DFT results

With MACE-MPA-0 (machine-learned potential), we obtain for BaSr2Ti3O9 (space group Cmmm) a volume of 12.5 Å³ per atom. With PBE, we obtain for Ni3TeO6 (space group R3) (spins ferromagnetic) a net magnetic moment of 0.60 μB per atom. With PBEsol, we obtain for MnFeAlAs (space group P21) a lattice constant a of 4.624 Å, a lattice constant b of 4.643 Å, a lattice constant c of 4.677 Å, a density of 7.043 g/cm³, a mean distance to the nearest neighbour of 2.349 Å and a β of the conventional cell of 92.94 °. Calculations on Sr3ZrTi2O9 (space group P-3m1) (-1.5% biaxial strain in the (11-20) plane) with PBEsol yield a volume of 12.3 Å³ per atom.